First-principles data

Within r2SCAN, the (001) surface of TiO2-II in Pbcn (ending in O over Ti) is found to have a surface energy of 1.33 J/m2. When TiO2 (rutile, P42/mnm) is measured, the mean surface energy is 2.2 J/m² (calorimetry). The (112) surface of Hf2Ni3Rh3 in Pmmm (ending in Hf2Ni3Rh3 over Hf2Ni3Rh3) was studied in r2SCAN, where its surface energy equals 2.31 J/m2. Within r²SCAN+U, the (100) surface of NiNb2O6 in P42/mnm (ending in 3 O over NiNb2) is found to have a surface energy of 1.09 J/m2. Within r2SCAN, an orthorhombic CuGa2O10Se3(0 1 0) slab in Pmna (outermost layer a half-occupied layer of O, subsurface Se, Ga, 2 O, a half-occupied layer of O and O) is found to have a surface energy of 0.50 J/m2. a monoclinic LaGeS3(1 0 -2) slab in P21/c (outermost layer S, subsurface La) was studied in r2SCAN, where its surface energy equals 0.39 J/m2. Within r2SCAN, the (100) surface of CuTi2O2(PO4)2 in P21/c (ending in half a plane of Cu over O) is found to have a surface energy of 0.82 J/m2. Within r2SCAN, a monoclinic Al3Tb2Si2(1 1 -2) slab in C2/m (outermost layer Si, subsurface Tb2Al3) is found to have a surface energy of 1.13 J/m2. The (010) surface of Ba4GeSiS8 in Pmc21 (ending in Ba over 2 S) was studied in r²SCAN+rVV10, where its surface energy equals 0.37 J/m2. Within r2SCAN, an orthorhombic NiMg2La(0 0 1) slab in Cmcm (outermost layer Mg, subsurface LaNi) is found to have a surface energy of 0.99 J/m2. a cubic AuCu4Tb(1 1 0) slab in F-43m (outermost layer a half-occupied layer of Cu, subsurface TbCu2Au) was studied in r2SCAN, where its surface energy equals 1.65 J/m2. Within r²SCAN+rVV10, an orthorhombic BaTeS3(0 1 1) slab in Pnma (outermost layer S, subsurface Ba) is found to have a surface energy of 0.36 J/m2. Within r2SCAN, a trigonal Al2Co2Si(0001) slab in P-3m1 (outermost layer Al, subsurface Co) is found to have a surface energy of 1.99 J/m2. a tetragonal Al2TeS2(1 0 0) slab in I41md (outermost layer Al, subsurface S and Al2Te2S2) was studied in r²SCAN+rVV10, where its surface energy equals 0.77 J/m2. a monoclinic CuNa2F4(1 0 -2) slab in P21/c (outermost layer Na, subsurface F) was studied in r2SCAN, where its surface energy equals 0.31 J/m2. Within r²SCAN+rVV10, the (21-30) surface of ZrI3 in P63/mcm (ending in 0.5 I (out of ZrI) over half a plane of I, half a plane of I, ZrI0.5 (out of ZrI) and I) is found to have a surface energy of 0.13 J/m2. Within r2SCAN, an α-PbO2-type tin(IV) oxide(1 1 0) slab in Pbcn (outermost layer O, subsurface Sn) is found to have a surface energy of 1.52 J/m2. Within r2SCAN, a L12 lanthanum tristannide(1 1 0) slab in Pm-3m (outermost layer a half-occupied layer of Sn, subsurface LaSn) is found to have a surface energy of 0.65 J/m2. a tetragonal HgPd5Se(1 0 1) slab in P4/mmm (outermost layer a half-occupied layer of Pd, subsurface Pd and Pd) was studied in r2SCAN, where its surface energy equals 1.13 J/m2. a monoclinic ZnSiAsP(0 1 0) slab in Cc (outermost layer SiP, subsurface ZnAs) was studied in r2SCAN, where its surface energy equals 0.86 J/m2. Within r2SCAN, a CuAl2-type NiTa2(1 0 1) slab (outermost layer Ta, subsurface Ni) is found to have a surface energy of 3.00 J/m2. Within r²SCAN+rVV10, a rhombohedral SmTlSe2(10-14) slab in R-3m (outermost layer Se, subsurface TlSm) is found to have a surface energy of 0.50 J/m2. Within r²SCAN+rVV10, the (110) surface of Ga4GeSb2Te in I-42m (ending in half a plane of Sb over Ga) is found to have a surface energy of 0.99 J/m2. Within r2SCAN, the (110) surface of Zr3Zn in Pm-3n (ending in half a plane of Zn over Zr) is found to have a surface energy of 1.90 J/m2. Within r2SCAN, the (0 0 1) surface of orthorhombic CoPSe (cobalt phosphoselenide) in Pbca (outermost layer Se, subsurface Co) is found to have a surface energy of 0.68 J/m2.